First-principles data

With r²SCAN, we obtain for HgLa4Te3 (Cmmm, #65) a λep⟨(ħω)²⟩ with the r²SCAN functional of 22 meV² and a logarithmic average phonon frequency ω_log in r2SCAN of 8.7 meV.

Calculations on the (100) surface of Sr2Si5N8 (Pmn21) with r²SCAN+rVV10 yield a surface energy per unit area of 2.17 J/m2.

With HSE06, with r²SCAN's spin-orbit correction, we obtain for PbB4O7 (Pmn21) a calculated absorber energy bandgap (Eg) in the photodiode of 5.04 eV.

With TASK, we obtain for CaO5Ti2 (Pmmn, #59) a calculated TASK lowest direct band gap minus fundamental band gap of 0.00 eV.

With AMSET without the carriers' screening of phonons (r²SCAN's bands fitted to HSE06's, with spin-orbit coupling), we obtain for Be2TeSe (I-42d) an AMSET-calculated hole mobility μh at 600 K of 55 cm²/Vs, an AMSET power factor S²σ at optimal hole doping at 600 K of 17.3 μW/(cm K²), a p-type Seebeck coefficient S (10¹⁹ cm⁻³, 600 K, AMSET) of 368 μV/K, a maximum p-type thermoelectric figure of merit at 600 K (assumed κL) of 0.63, a μh (AMSET, 600 K, second-best axis) of 54 cm²/Vs and a hole POP scattering rate at 600 K (undoped crystal) of 47.7 per ps.

Calculations on Sc3Se2Te2 (C2/m, #12) with r²SCAN+rVV10 yield a shear modulus μ of 37 GPa and an elastic modulus of 92 GPa.

With r²SCAN, we obtain for barium zinc niobate (P-3m1, #164) a formation enthalpy of -3.02 eV/atom.

With HSE, we obtain for Tl5Nb2S4Br9 (Immm) a calculated direct gap Eg^dir of 2.61 eV.

With r²SCAN with the coupling to phonons, we obtain for CsCl-type MgRh (Pm-3m) a linear specific heat coefficient γel (r2SCAN, incl. any SOC correction) of 2.50 mJ/(mol K²).

With r²SCAN+D4, we obtain for Si2Te (Cmcm) an incompressibility of 35 GPa.

Calculations on DyInNi (P-62m, #189) (element: Ni) with PBEsol, harmonic yield a PBEsol rms displacement of Ni along one axis at 298 K of 0.097 Å.

Calculations on FeB-type TiSi (Pnma) with PBEsol with the coupling to phonons yield an electronic heat capacity coefficient γel of 1.29 mJ/(mol K²).